DFT results

[r2SCAN meta-GGA] Cu3In (Pm-3m): bulk resistivity at room temperature = 5.2 uOhm cm
[MACE-MPA-0 (machine-learned potential)] CHfNNb (I-4m2, no. 119) (remark: without LO-TO splitting): ω_max(Γ) = 624 1/cm
[r2SCAN meta-GGA] CdMg3O4 (Cmmm, no. 65): bulk modulus B_0 = 162 GPa
[MACE-MPA-0 (machine-learned potential)] NbSiAs (P4/nmm), -2% biaxial strain in the (110) plane: E_strained − E_unstrained = 17.28 meV/atom, average of the two in-plane principal stresses (tension taken as positive) = -8.695 GPa
[PET-MAD-S 1.6+D3(BJ) (machine-learned potential)] Ga8TeSe7 (P3m1), +0.75% uniaxial strain along [11-20]: average volume per atom = 25.2 A^3/atom
[r2SCAN meta-GGA] HfInZnZr (P4mm, no. 99), same cell size and shape as HfTiZnIn: mean nearest-neighbour distance = 2.853 Å, mean Zr-site bond distance (CN = 12) = 2.972 Å
[EV93] AsNiSb (P2_1/c, no. 14), same cell size and shape as IrSbAs: D(E) averaged from about 0.4 eV below to about 0.4 eV above E_F = 0.520 states/eV per atom
[HSE06 hybrid DFT] LuSi (Cmcm, no. 63), same cell size and shape as HfSi: D(E) averaged from about 0.2 eV below to about 0.2 eV above E_F = 0.417 states/eV per atom
[HSE06 hybrid DFT] Bi2O2Se (I4/mmm), +1.5% shear strain between [001] and [110] (remark: without LO-TO splitting): ω_max(Γ) = 439 1/cm
[DFT (PBEsol)] H6HfK2 (P-62m, no. 189), (0001) plane strained biaxially by +0.5%: static dielectric constant ε_0 = 7.2
[AM05] Ag5Au (Pmmm, no. 47) (remark: doubtful: it includes the strain energy of another functional's geometry): enthalpy of formation = -0.02 eV/atom
[HSE06 hybrid DFT] CsCu2RhCl6 (R-3), at 6 GPa (remark: without LO-TO splitting): ω_max(Γ) = 356 1/cm
[PBE0] 3R-MoS2, -2% [1-100] uniaxial strain: theoretical direct band gap = 3.127 eV
[DFT-LDA] AlGaSSe2 (Cc, no. 9), (001) plane strained biaxially by -1.5%: E_strained − E_unstrained = 3.420 meV/atom, average of the two in-plane principal stresses (tension taken as positive) = -1.573 GPa
[SevenNet-0 (machine-learned potential)] AlPtTa (F-43m, no. 216), -1.2% [110] uniaxial strain: average volume per atom = 18.6 A^3/atom
[TPSS] Cu4MgPt (F-43m, no. 216): average volume per atom = 13.1 A^3/atom
[HSE06 hybrid DFT] Ge4SiSn (Imm2, no. 44): maximum first-shell Sn–neighbour separation r_max = 2.602 Å
[BEEF-vdW] Ga5P3Sb2 (I-4m2, no. 119): average volume per atom = 24.5 A^3/atom
[BLYP] MoPd5 (Cmmm, no. 65): D(E) averaged from about 0.2 eV below to about 0.2 eV above E_F = 0.889 states/eV per atom
[optB86b-vdW] AuLaSe2 (C2/m, no. 12), (001) plane strained biaxially by -2%: average volume per atom = 28.5 A^3/atom
[r2SCAN+D3(BJ)-ATM] As2Ca4ClI (R-3m, no. 166): theoretical electronic band gap = 1.75 eV
[PET-OMat-S (machine-learned potential)] CGaLa2Ni (P4/mmm, no. 123): isotropic shear modulus μ (Hill approximation) = 25.43 GPa, polycrystalline Young's modulus (Hill) = 68.97 GPa, elastic stiffness constant C11 = 131.8 GPa, elastic stiffness constant C12 = 43.75 GPa, elastic stiffness constant C13 = 40.50 GPa, elastic stiffness constant C33 = 221.3 GPa
[rev-vdW-DF2] AuSn2 (Pnnm, no. 58), (010) plane strained biaxially by +4.5%: D(E) averaged from about 0.2 eV below to about 0.2 eV above E_F = 0.452 states/eV per atom, average of the two in-plane principal stresses (tension taken as positive) = 0.452 GPa
[r2SCAN meta-GGA] In2MgPt3 (P-3m1, no. 164): ρ_calc = 13.62 g/cc, mean nearest-neighbour distance = 2.781 Å, lattice parameter a = 4.591 Å, length of lattice vector c = 5.606 Å, mean Pt-site bond distance (CN = 8) = 2.810 Å
[optB86b-vdW] B4HfMo (Immm, no. 71): enthalpy of formation = -0.69 eV/atom
[rev-vdW-DF2] Br6CsIrKRb (F-43m, no. 216) (remark: doubtful: the cell and its end members may not have kept one structure): Cs2KIrBr6–Rb2KIrBr6 mixing energy (Fm-3m endmembers as reference) = 0.578 meV/atom
[DFT (PBEsol)] BaO8Sb2Sn (P-3m1, no. 164): isotropic shear modulus μ (Hill approximation) = 19.72 GPa, polycrystalline Young's modulus (Hill) = 53.34 GPa, elastic stiffness constant C11 = 118.2 GPa, elastic stiffness constant C12 = 71.03 GPa, elastic stiffness constant C13 = 25.74 GPa, elastic stiffness constant C33 = 84.66 GPa
[r2SCAN meta-GGA] AuPO4 (I-4), on the lattice of AuAsO4: mean nearest-neighbour distance = 1.627 Å, mean P-site bond distance (CN = 4) = 1.550 Å
[LDA (VWN)] AlMgSrZn (F-43m, no. 216), at p = 1.5 GPa: theoretical electronic band gap = 0.00 eV
[TPSS] Al3Hf3Si2Zn (P-62m, no. 189): D(E) averaged from about 0.2 eV below to about 0.2 eV above E_F = 0.517 states/eV per atom
[SevenNet-0 (machine-learned potential)] C4Si3Ti (P-4m2, no. 115): average volume per atom = 11.1 A^3/atom
[HSE06 hybrid DFT] AgAu3 (P-6m2, no. 187): D(E) averaged from about 0.2 eV below to about 0.2 eV above E_F = 0.257 states/eV per atom, average v_F = 13.84 10⁵ m/s